compound, space group, system, method, remark, result
gas-phase DI channel e⁻ + CrO2Br2 → 2e⁻ + CrOBr2⁺ + O, -, -, PBE0-D3(BJ)//ωB97X-D3(BJ), not checked against measurements; the double hybrid and the other functionals disagree, 0 K thermochemical threshold energy 13.73 eV
CNH2 adsorbed on TiN(100) exposing both N and Ti atoms, -, -, RPBE//rev-vdW-DF2, the same calculation in rev-vdW-DF2 missed its lab check, "formation energy (gas-phase references: CH4, NH3, H2) 3.49 eV"
OH-terminated amorphous HfO2 (6.7 OH nm⁻²), -, "reaction O-H* + MoCl5 → O-MoCl4* + HCl at a full inhibitor layer of 3-hexyne (bound by hexyne + H* → C6H11*; 2.5 per nm²), 10 Pa gas pressure, 1.19 nm² cell", transition-state theory on r²SCAN+rVV10, not checked against measurements; an unconfirmed saddle; one patch of a glass that a learned potential made; with estimated vibrations, log10 of the reactive sticking coefficient at 400 °C -3.1
clean C54-TiSi2(001), -, "N atom (bonded to N, and to Si and Ti of the surface) of intact adsorbed N2O, surface coverage 0.64 nm⁻²", r²SCAN+rVV10, "the thin slab distorts; the surface is metastable, as it has a lower form; at best metastable, as a reacted form is lower", N–N bond length 1.42 angstrom; r(N_ads–Si_surf) 1.77 angstrom; r(N_ads–Ti_surf) 2.05 angstrom; height above the topmost non-hydrogen atom of the adsorbate-free surface 1.0 angstrom
perovskite-type SrHfO3 in which lanthanum replaces 1 of the strontium atoms and nitrogen replaces 1 of the oxygen atoms in 8 formula units, -, "lowest-energy configuration found, zero stress, space group Pm, pseudocubic axes a ≤ b ≤ c, single-domain response at 0 K and constant strain", r²SCAN+rVV10 with PBEsol's Born charges and ε∞, this method missed its lab check, average static dielectric constant 29.3; static ε_r (E ∥ a) 29.0; static κ along the b axis 28.8; static dielectric constant along c 30.2
Al2O3 with an amorphous structure, -, one H2 molecule, PBE0-D3(BJ) on r²SCAN+rVV10 geometries, not checked against measurements; a learned potential made the glass, "median E_a for permeation (highest transition state on the easiest route through the glass vs. the free gas, n = 5 cells) 1.92 eV; median diffusion activation energy E_D (5 cells, maximum along the most favourable pathway through the glass, measured from the most stable site) 1.79 eV"
the reaction 3 Ir(acac)(CO)2(g) + 5 SiH3N(CH3)2(g) → Ir3Si5(s) + 3 CH3C(O)CHCCH2(g) + 2 CH3NCH2(g) + 3 HCN(g) + 9 CO(g) + 35/2 H2(g), -, acac: acetylacetonate, CCSD(T) with measured sublimation enthalpies and rev-vdW-DF2's formation energy of the solid, -, 298 K reaction enthalpy 13.65 eV
"hydroxylated bixbyite Y2O3(111), with 3.1 bridging OH per nm²", -, surface Y atom (bonded to 6 O; 1.6 Å below the surface's top heavy atom; one of 13 alike), HSE06 ΔSCF on r²SCAN+rVV10 geometries, "its lab check passed, but had no case like this; its calibration, in a metal, may not carry over; less sure for a transition metal in a compound", binding energy E_b of the yttrium 3d5/2 level with respect to the vacuum level on a scale anchored to one measured peak 160.44 eV
clean Rh(111) surface, -, "Mo atom (in Cl4Mo; bonded to 4 Cl, and to 3 Rh of the surface) of the adsorbed product of the step MoCl5 → MoCl4* + Cl*, surface coverage 1.01 nm⁻²", PBEsol ΔSCF on r²SCAN+rVV10 geometries, not checked against measurements; the product may have lower forms; about the mean of a spin-split line; less sure for a transition metal in a compound, Mo 3d5/2 chemical shift ΔE_B referenced to Mo with 6 C neighbours in hexacarbonylmolybdenum vapour after adding the work function of the surface without the adsorbate -1.13 eV
clean Ru(0001) surface, -, "reaction AlMe3 → AlMe2* + Me* (AlMe3 = trimethylaluminium) at a full inhibitor layer of bis(dimethylamino)dimethylsilane (bound by SiMe2(NMe2)2 → SiC6H17N2* + ½ H2; 1.9 per nm²), lateral cell area: 1.57 nm²", r²SCAN+rVV10, "not checked against measurements; from a constrained structure, not a true saddle; the inhibitors move aside, over an unknown barrier; the top may be a constrained point on the way into the layer", apparent barrier (transition state vs. separated reactants) -0.27 eV
PdSn4, Ccce, "r2SCAN structure, axes c < a < b", PBEsol, -, "specific Sharvin conductance, (001) plane 0.421 ×10¹⁵ S/m²; specific Sharvin conductance, (100) plane 0.427 ×10¹⁵ S/m²; specific Sharvin conductance, (010) plane 0.384 ×10¹⁵ S/m²; specific Sharvin conductance, (110) plane 0.431 ×10¹⁵ S/m²; specific Sharvin conductance, (101) plane 0.423 ×10¹⁵ S/m²; specific Sharvin conductance, (011) plane 0.430 ×10¹⁵ S/m²"
(111) interface with fcc Au below and fcc Ir above, -, "sequence from the lowest layer up, 12:13 near-coincidence of surface cells, strains within 1.5%, 16° rotation between one crystal's close-packed rows and the next's", PBEsol, the same calculation in r2SCAN missed its lab check; an idealized interface, W_ad of the Au/Ir interface with Au below 2.67 J m⁻²
decomposition step of surface-bound cyclic CH(SiI2)CHCHCHCH to cyclic CH(SiI)CHCHCHCH plus adsorbed I on Co/Si-terminated CoSi(100), -, -, harmonic transition-state theory on optB88-vdW//rev-vdW-DF2, the same calculation in rev-vdW-DF2 missed its lab check on barriers; a bond is so stretched that an adsorbate may be little more than its pieces, log10 of the forward rate coefficient in s⁻¹ at 200 °C 8.6; log10 of the forward rate coefficient in s⁻¹ at 300 °C 9.3; log10 of the forward rate coefficient in s⁻¹ at 400 °C 9.7
Cu2O(100) with 5.6 bridging OH/nm² (model of native copper oxide), -, "reaction C3H9Si* + H2O → C3H10OSi + H* at a full inhibitor layer of (dimethylamino)trimethylsilane (bound by SiMe3(NMe2) + H* → SiC3H9* + C2H7N; 2.8 per nm²), lateral cell area: 1.43 nm²", r²SCAN+rVV10, -, product-state length of the newly formed H–O bond 0.97 angstrom
amorphous In-Ga-O with In:Ga = 1:1, -, "O atom (bonded to 1 In and 3 Ga; 3.47 Å from the defect) at interstitial H (charge -1; as H on metal; nearest metals Ga at 1.6 Å, In at 1.8 Å, Ga at 3.3 Å, In at 3.3 Å and In at 3.5 Å)", r2SCAN, such values missed their lab check; a learned potential made the glass; usually not the lowest form at this charge; includes a lasting rearrangement of the glass, NQCC C_Q for ¹⁷O 1.93 MHz; asymmetry parameter η of the electric field gradient tensor 0.53
(001)-oriented monoclinic HfO2 between (001)-oriented Ti3AlC electrodes, -, Al atom (bonded to 1 O at 1.90 Å and 7 Ti at 2.73 to 3.10 Å; in the electrode's outer plane) in a stack, LAK ΔSCF on r²SCAN geometries, atoms' shifts narrowly missed their lab check; one small model of the interface; the stack's own moments are left out; the frozen core made Al's shifts 12% off in test molecules, ΔE_B(Al 2p) relative to the mean line inside the electrode 0.70 eV
4H-SiC, P63mc, "C on Si's site next to interstitial H, 4H polytype, charge +1, on the Si site with 4 C at 1.88 to 1.89 Å, atom: C with 3 C at 1.53 to 1.54 Å, part of the defect", r2SCAN, -, ground-state Bader charge of C -0.03 e
wurtzite CoO(0001) with 5.7 bridging OH per nm² (a model of cobalt's native oxide), -, "reaction OH* + BuSH → SBu* + H2O (BuSH = butanethiol), 1.40 nm² cell", r²SCAN+rVV10, -, d_TS(H–O) of the bond formed in the reaction 1.88 angstrom; d_TS(Co–S) of the bond formed in the reaction 2.35 angstrom; d_TS(S–H) of the bond cleaved in the reaction 1.37 angstrom; shorter of the two scissile cobalt–oxygen bond distances at the transition state 1.92 angstrom; longer of the two scissile Co–O bond lengths in the TS geometry 3.54 angstrom; TS imaginary frequency (lower bound) 100 cm^-1
β-Si3N4(0001) surface with 6.0 NH2 and 6.0 NH groups per nm², -, "Cl atom (in Cl2HSi; bonded to Si; one of 2 alike) of the adsorbed product of the step N-H* + SiHCl3 → N-SiHCl2* + HCl, surface coverage 0.67 nm⁻²", PBEsol ΔSCF on r²SCAN+rVV10 geometries, "its lab check passed, but had no case like this; the product may have lower forms", Cl 2p3/2 core-electron binding energy (CEBE) from the adsorbate-free substrate's vacuum level on a scale anchored to one measured line 204.19 eV
third transition state in the aqueous oxidation of the Ge-Si bond of Ge(SiH3)(OH)2-SiH3 (a cluster model of SiGe) by HOCl, -, "3 further explicit waters, etchant at 1 mol/L, multistep oxidation; at this point: Ge-O forms, Ge-Si breaks and O-Cl breaks", ωB97M-V/SMD//B3LYP-D4, -, Wiberg bond index of the Ge–Si bond to the leaving group 0.70; intrinsic atomic orbital (IAO) charge on the Ge center 0.73 e; intrinsic atomic orbital (IAO) charge of the departing silicon 0.68 e; Wiberg index of the developing Ge···O bond 0.11
pseudomorphic Au on Pd(100), -, -, r²SCAN+rVV10, this method missed its lab check on wetting; the program warned about an electronic state; the slab's magnetism may be an artefact, "per-atom energy of deposited monolayer 1 relative to the unstrained bulk metal (negative if the film wets the substrate) -0.44 eV; layer 2 addition energy per atom, relative to the equilibrium bulk metal 0.00 eV; difference in surface energy between the 1 ML-covered and clean substrate, film atoms referenced to the bulk metal -0.93 J m⁻²; energy released per atom on forming the first monolayer from free gas-phase atoms (positive if exothermic) 4.26 eV; energy per atom for the first ML to go subsurface, under the outermost substrate layer 0.31 eV"
the reaction CH3C(CH)CH* → CH2C(CH)CH* + H* on Si-terminated hexagonal MoSi2(10-11), -, -, RPBE//rev-vdW-DF2, not checked against measurements, "surface reaction energy ΔE, each adsorbate in its own cell 0.41 eV"
Zn(iPr-amd)(C2H5) adsorbed on Cu(111), -, "iPr-amd: N,N'-diisopropylacetamidinate", optB88-vdW//rev-vdW-DF2, "the same calculation in rev-vdW-DF2 missed its lab check on binding energies; some starts fell apart, so it may be short-lived", "ΔG_ads (harmonic approximation, 200 °C, 10 Pa) -0.10 eV; ΔG_ads (harmonic approximation, 300 °C, 10 Pa) 0.22 eV; ΔG_ads (harmonic approximation, 400 °C, 10 Pa) 0.55 eV"
an isolated pair of neutral Br and Y atoms, -, lowest electronic state found, scalar-relativistic r²SCAN, -, HOMO level at 1.3 Å separation -3.24 eV; HOMO level at 1.4 Å separation -3.29 eV; HOMO level at 1.5 Å separation -3.71 eV; HOMO level at 1.6 Å separation -3.63 eV; HOMO level at 1.8 Å separation -3.63 eV; HOMO level at 2 Å separation -3.75 eV
reaction [Pb(H2O)6]²⁺ + H3SiO4⁻ ⇌ [Pb(H3SiO4)(H2O)3]⁺ + 3 H2O in aqueous solution, -, "ligand, in any protonation state: silicate", PBE0-D3(BJ)/SMD//B3LYP-D4 with 12 explicit outer waters, the same calculation in ωB97M-V/SMD missed its lab check; the method's mean absolute error on like measurements is 2.2 log units, log10 of the complex formation constant at 25 °C 4.8
gas-phase reaction SeH(OiPr) → Se + iPrOH, -, -, ωB97M-V//PBE0-D3(BJ), not checked against measurements, "molar enthalpy of reaction, Δ_rH_m, at 298 K 89.8 kJ mol⁻¹; ΔG_r at 298 K and 1 bar 52 kJ mol⁻¹; ΔG_r at 500 K and 1 bar 26 kJ mol⁻¹; ΔG_r at 700 K and 1 bar 0.0 kJ mol⁻¹"
glassy Ga2O3, -, "Ga atom (bonded to 4 O; 2.65 Å from the defect) at an O vacancy holding one H (charge -1; as H on metal; the missing O was bonded to 3 Ga; nearest metals Ga at 1.6 Å, Ga at 1.6 Å, Ga at 2.1 Å, Ga at 3.3 Å and Ga at 3.4 Å)", r2SCAN, "not checked against measurements; a learned potential made the glass; metals trap two of the electrons, and in HSE06 such forms are almost never as stable as charge +1; without the cell's charged background, about 0.2 eV higher per unit of positive charge; with the core hole its sign may differ", "Ga 1s BE shift (initial state only) vs. mean Ga BE of the defect-free film -0.09 eV; initial-state contribution to the Ga 1s binding energy shift, referenced to the same atom with no defect present -0.05 eV"
amorphous Ta2O5, -, "one Ar atom, at one cell's lowest site, centred 2.59 Å from the nearest atom of the undisturbed glass, closest contact Ar to O 2.76 Å", r²SCAN on r²SCAN+rVV10 geometries, not checked against measurements; a learned potential made the glass, "E_sol (vs. free gas, < 0 if bound) 0.49 eV"
Ir(111) with one fcc-bound O atom per four top-layer Ir atoms (2×2 periodicity), -, "surface Ir atom (bonded to H and 9 Ir; 1.2 Å below the adsorbate-free surface's top heavy atom) beside reacted pyridine (split into C5H4N (on Ir and O) and H (on Ir)), surface coverage 0.98 nm⁻²", r²SCAN+rVV10, other products may be lower, length of the Ir–H bond 1.59 angstrom; lower end of the Ir–Ir bond-length range 2.65 angstrom; maximum bond distance r_max(Ir–Ir) 2.77 angstrom
HfSiO4 with an amorphous structure, -, "reaction Hf-O + HCl → Hf-Cl + H-O of one molecule with one Hf-O bond, mean of representative bonds, n = 3", rev-vdW-DF2 on r²SCAN+rVV10 geometries, the same calculation in r2SCAN+rVV10 missed its lab check on reaction energies; a learned potential made the glass; the search is unsure in glasses with a metal; many such bonds gave no path; at some sites the attacked bond doesn't fully break, "ΔE_rxn (vs. free molecule + empty glass, negative = favourable) 0.67 eV"
polar orthorhombic (Pca21) Hf0.5Zr0.5O2 with Gd on 6.25% of the cation sites and compensating vacancies on 1.56% of the O sites, -, "(001) film at 0% biaxial strain, one quasi-random Hf15Zr15Gd2O63 cell, uniform polarization reversal through the tetragonal structure", LDA, not checked against measurements, "switching barrier E_b 41.8 meV per formula unit; relative energy of the reversed state (initial state = 0, dopants not redistributed) 19.2 meV per formula unit; ferroelectric polarization P_s along c, half of the total reversal 2P_s 50.8 μC/cm2"
glassy InGaZnO4, -, "Ga atom (bonded to 4 O; 3.87 Å from the defect) at an O vacancy (charge +2; the missing O was bonded to 2 Ga and 1 Zn; nearest metals Ga at 2.3 Å, Zn at 2.4 Å, Ga at 2.4 Å, Ga at 3.1 Å and In at 3.5 Å)", HSE06 on r²SCAN geometries, such values missed their lab check; a learned potential made the glass, ⁷¹Ga C_Q -11.8 MHz